Computed values

r²SCAN+rVV10 run on single W adatom on clean α-Al2O3(0001) finished: closest O separation at the energetically most favourable adsorption site = 2.04 angstrom, had at the global-minimum site (zero at the clean surface's outermost atom) = 1.35 angstrom, net Bader charge at the lowest-energy adsorption site = 0.42 e, adatom local spin magnetic moment, magnitude, by Hirshfeld analysis at the energetically most favorable site = 2.29 μB
r²SCAN+rVV10 run on adsorbed Al monomer on TiN(111) precovered with one monolayer of O in the positions of the next N atoms (remark: an idealized termination) finished: nearest-neighbor O distance at the saddle point of the minimum-barrier hop = 1.96 angstrom, adatom height at the transition state of the easiest hop, relative to the clean surface's outermost atom = 1.48 angstrom, atoms-in-molecules (AIM) charge at the saddle point of the minimum-barrier hop = 1.26 e, Hirshfeld spin moment (absolute value) of the diffusing adatom at the top of the lowest hopping barrier = 0.00 μB
r²SCAN+rVV10 run on Mg adatom on bare MgO(100) finished: closest O separation at the energetically most favourable adsorption site = 2.08 angstrom, had at the global-minimum site (zero at the clean surface's outermost atom) = 2.28 angstrom, net Bader charge at the lowest-energy adsorption site = 0.21 e, adatom local spin magnetic moment, magnitude, by Hirshfeld analysis at the energetically most favorable site = 0.00 μB
r²SCAN+rVV10 run on single Mg adatom on bare α-quartz SiO2(0001), closed by siloxane bridges finished: nearest-neighbor O distance at the saddle point of the minimum-barrier hop = 3.89 angstrom, adatom height at the transition state of the easiest hop, relative to the clean surface's outermost atom = 3.56 angstrom, atoms-in-molecules (AIM) charge at the saddle point of the minimum-barrier hop = 0.04 e, Hirshfeld spin moment (absolute value) of the diffusing adatom at the top of the lowest hopping barrier = 0.00 μB